| Compound | System | Theory | Remark | r(Mo-H) [Å] | Smallest bond length d(Mo–Mo) [Å] | Upper end of the Mo–Mo bond-length range [Å] | Mo–C bond length to the adsorbate [Å] |
|---|---|---|---|---|---|---|---|
| bare Mo(110) surface | surface Mo atom (bonded to H and 10 Mo, and to C of the adsorbate; level with the adsorbate-free surface's top heavy atom; one of 3 alike) beside intact adsorbed Mo(C6H6)2, coverage 0.89 per nm² | r²SCAN+rVV10 | partly dissociated, with a bond stretched by over 18%; at best metastable, as a reacted form is lower | 2.14 | 2.62 | 3.28 | 2.14 |